DFT results

* Al₂As₄BIn (space group Amm2): PBEsol enthalpy of formation -0.07 eV/atom